DFT results

Calculations on P substituting for O (next to 2 Al and 2 Sc) in ScAlO3 [R32] (1 in 24) with r2SCAN (remark: doubtful: it includes the strain energy of another functional's geometry) yield a substitution energy of 9.87 eV.
Calculations on Se substituting for I in wurtzite CuI [P63mc] (1 in 18) with PBE yield a substitution energy of 0.21 eV.
Calculations on Mg_Li in rhombohedral NaLiTa₂O₆ [R3, no. 146] (sublattice concentration 1/4) with PET-OMat-S (machine-learned potential) yield a substitution energy of -0.35 eV.
With PBEsol, we obtain for Sn_Mo in trigonal TaMoN₂ [P3̄m1, no. 164] (sublattice concentration 1/9) a substitution energy of 3.87 eV.
With r²SCAN+D3(BJ)-ATM, we obtain for As_Se in trigonal Mo₂SeTe₃ [P3m1, no. 156] (sublattice concentration 1/4) a substitution energy of 1.19 eV.
Calculations on Cr substituting for Co in layered LiCoO2 [R-3m] (under +2% of biaxial strain in the (0001) plane, 1 in 13) with PBE (remark: doubtful) yield a substitution energy of -2.28 eV.
With PBE, we obtain for Pd_Pt in hexagonal close-packed Pt (sublattice concentration 1/36) a substitution energy of -0.05 eV.
With PET-OMat-S (machine-learned potential), we obtain for Br_S (site 1 of 2) in monoclinic Sc₂S₃ [C2/m, no. 12] (sublattice concentration 1/18) a substitution energy of 0.16 eV.
Calculations on As_Se in a sheet of SiSSe (sublattice concentration 1/12) with MACE-MPA-0 (machine-learned potential) yield a substitution energy of 1.17 eV.
With PBEsol+D3, we obtain for Zn_Ga in a sheet of InGaTe₂ (sublattice concentration 1/9) (remark: doubtful: it includes the strain energy of another functional's geometry) a substitution energy of 1.06 eV.
Calculations on Co_Fe (6-fold site) in rhombohedral BaFe₂HfO₆ [R3, no. 146] (sublattice concentration 1/6) with PBE yield a substitution energy of 1.29 eV.
With PBE, we obtain for Mn_Sc (site 1 of 3) in orthorhombic Sc₅InN₆ [Cmmm, no. 65] (sublattice concentration 1/10) a substitution energy of 3.95 eV.
With PBEsol, we obtain for Ti_V in rhombohedral VCoNiSi₃ [R3m, no. 160] (sublattice concentration 1/4) a substitution energy of -0.66 eV.
Calculations on Sb_Ge in orthorhombic SnGeSiN₄ [Imma, no. 74] (sublattice concentration 1/4) with PBE (remark: doubtful) yield a substitution energy of 2.38 eV.
With SevenNet-l3i5 (machine-learned potential), we obtain for Ti_Zr in tetragonal HfZrSi₂S₂ [P4mm, no. 99] (sublattice concentration 1/4) a substitution energy of 0.65 eV.
Calculations on In_Ge in monoclinic GeSi₂N₄ [Cc, no. 9] (sublattice concentration 1/4) with PBE (remark: doubtful: it includes the strain energy of another functional's geometry) yield a substitution energy of 2.46 eV.
Calculations on Sb substituting for Hf in Hf2Sn2S7Te [Cm] (1 in 4) with r2SCAN yield a substitution energy of 4.42 eV.
With PBE+D3(BJ), we obtain for Ti_Hf in trigonal HfTe₂ [P3̄m1, no. 164] (sublattice concentration 1/9) a substitution energy of 0.47 eV.
With r2SCAN, we obtain for S_Ge (next to 3 Ge and 1 Si) in monoclinic SiGe [P2₁/m, no. 11] (+2% (001) biaxial strain ({110} of the parent cubic lattice), 1 out of 16 replaced) (remark: doubtful: it includes the strain energy of another functional's geometry) a substitution energy of 1.46 eV.
Calculations on Ga_Cd in tetragonal CdAl₂Te₄ [I4₁/amd, no. 141] (sublattice concentration 1/4) with LDA (remark: doubtful: it includes the strain energy of another functional's geometry) yield a substitution energy of 0.41 eV.
Calculations on Se substituting for N (site 1 of 4) in Ga3AlN4 [P3m1] (1 in 16) with PBE+D3(BJ) (remark: doubtful: it includes the strain energy of another functional's geometry) yield a substitution energy of 3.58 eV.
With PBEsol, we obtain for Sb_W (site 2 of 2) in hexagonal WN [P6₃/mmc, no. 194] (sublattice concentration 1/16) (remark: doubtful) a substitution energy of 3.87 eV.
With PET-OMat-S (machine-learned potential), we obtain for Hg_Ga in tetragonal Cu₂InGaSe₄ [I4̄, no. 82] (sublattice concentration 1/4) a substitution energy of 1.12 eV.
Calculations on Bi substituting for Sn in Si2GeSn [P3m1] (1 in 9) with PBEsol yield a substitution energy of 0.90 eV.